{"formula": "(0 1 0) CrB-type SiY surface", "xc": "r²SCAN", "adsorption energy of intact NH3 (r²SCAN) [eV]": -0.89}
{"formula": "orthorhombic BaHLuO2", "sg": "Imma", "xc": "a fit to the RPA's screening (on r²SCAN's bands)", "inverse screening length [Å⁻¹]": 1.36}